crystal  symmetry  case  functional  result
C12H10N6  P-1  -  r2SCAN+rVV10 shifted to the HSE06 gap  direct optical absorption onset E_onset at 1 μm⁻¹ 2.94 eV; theoretical excess of the optical onset over the energy gap 0.11 eV; direct optical absorption onset E_onset at 10 μm⁻¹ 3.47 eV; α at 589 nm (direct transitions only) 0.00 per μm; ideal solar cell efficiency η (thickness L = 0.5 μm, direct absorption) 5.0 %
sodium calcium silicide (Na10CaSi12)  I-43m  -  r2SCAN shifted to the HSE06 gap  long-wavelength index of refraction 3.33; high-frequency dielectric constant ε∞ 11.1; real refractive index (589 nm) 4.22; direct optical absorption onset E_onset at 1 μm⁻¹ 1.53 eV; theoretical excess of the optical onset over the energy gap 0.16 eV; direct optical absorption onset E_onset at 10 μm⁻¹ 1.84 eV
copper neptunium fluoride (CuNpF6)  I4/m  -  DFT-r2SCAN  energy above the convex hull 62 meV/atom; cohesive energy 4.82 eV per atom; density 4.93 g cm⁻³; heat of formation with spin-orbit effects included -3.125 eV per atom
Sc3HfCu2 intermetallic  P4/mmm  -  DFT-r2SCAN  ρ × λ (worst axis) 28.2 ×10⁻¹⁶ Ω m²
Sc2Ni2Sn3 intermetallic  Cmcm  -  DFT-r2SCAN  interband ε2 at 3 eV 16; interband ε2 at 5 eV 9.6
zirconium manganese boride (ZrMnB4)  Pbam  -  DFT-r2SCAN  principal EFG component Vzz at the Zr site -2.98 ×10²¹ V/m²; Zr quadrupolar asymmetry parameter ηQ 0.07; magnitude of the Zr quadrupole coupling constant 12.7 MHz; position of the highest-frequency peak in the zirconium NQR spectrum 3.80 MHz; principal EFG component Vzz at the Mn site -3.58 ×10²¹ V/m²; Mn quadrupolar asymmetry parameter ηQ 0.43
scandium ruthenium iridium silicide (ScRuIrSi2)  I-4m2  recoil-free γ-ray resonance absorption by ruthenium-99  DFT-r2SCAN  δ(Ru) relative to metallic Ru -0.32 mm/s; Mössbauer quadrupole coupling of ruthenium 0.20 mm/s; principal EFG component Vzz at the Ru site 2.52 ×10²¹ V/m²; Ru quadrupolar asymmetry parameter ηQ 0.00
Ca3MgNp2N6  C2/m  -  DFT-r2SCAN  V/N 14 Å^3/atom
calcium aluminum neptunium oxide (CaAlNpO6)  P-31c  -  DFT-HSE06  theoretical min. direct gap 2.86 eV; theoretical energy gap including spin-orbit interaction 2.60 eV; theoretical lowest direct bandgap including spin-orbit interaction 2.60 eV
Gd4N2SeS2  C2/m  -  DFT-r2SCAN  Bader volume averaged over Gd sites 17.2 Å3; Bader volume averaged over N sites 18.6 Å3; Bader volume averaged over Se sites 29.6 Å3; Bader volume averaged over S sites 33.6 Å3
neptunium zirconium fluoride (NpZr2F11)  Ibam  -  r2SCAN+U  fluorine 2p occupation number per atom 5.5; F 2p-band center vs. VBM (occupied states) -5.95 eV
La2Ni15Au2 intermetallic  R-3m  -  DFT-r2SCAN  V/N 13 Å^3/atom